First-principles data

HSE06 gives Cs2SnCl2I2 [No. 139] an average volume per atom of 43.9 Å^3/atom.